Formula	Space group	Theory	Bulk modulus B_0 [GPa]
BaInAlTe4	P4/nbm	r²SCAN	22
Cd2SnSiP4	I-4	r²SCAN	74
BaRh2Ga2	I4/mmm	r²SCAN	56
TmMn6Sn6	P6/mmm	r²SCAN	65
AgMg2GaS4	Pmn21	r²SCAN	63
Ca3MgO	Pm-3m	r²SCAN	44
PrBi3Se6	P21/m	r2SCAN+rVV10	40
SbTeSe3	P-1	r2SCAN+rVV10	26
benitoite-type BaSi4O9	-	r2SCAN+rVV10	150
Na2InTi(PO4)3	Cc	r²SCAN	101
PrMg5	P6/mmm	r²SCAN	38
Mg2Ni3Zn	P63/mmc	r²SCAN	122
CrCo6Ga5	P-3m1	r²SCAN	189
Cs4IrO4	C2/m	r²SCAN	27
rhodarsenide (Rh2As)	-	PBEsol	217
rhombohedral YOF	R-3m	r2SCAN+rVV10	151